## Al2TeSe (R3m)
PBE+D4 results
compression modulus: 29 GPa